Formula & Case & Method & Remark & 2D elastic tensor component C$_{11}$ of one layer [N/m] & 2D elastic tensor component C$_{12}$ of one layer [N/m] \\
\hline
a parallel bilayer of GaSe-type AlS sliding from AbbA BccB to AbbA CaaC stacking & sites lettered from the bottom, anions in capitals & LDA & not checked against measurements & 89.9 & 22.6 \\
antiparallel bilayer of Sb2Te3 sliding from AbCaB CbAcB to AbCaB AcBaC stacking & bottom-up stacking notation, uppercase anions & LDA & not checked against measurements & 64.8 & 17.0 \\